- AlH(CH<sub>3</sub>)<sub>2</sub> adsorbate on Ni<sub>2</sub>Al<sub>3</sub>(10-11), Al-terminated: rev-vdW-DF2 (remark: this method missed its lab check) ΔE<sub>ads</sub> (negative for stable adsorption) -1.83 eV, E<sub>f</sub> [reference phases: Al(s), CH<sub>4</sub>(g), H<sub>2</sub>(g)] -0.04 eV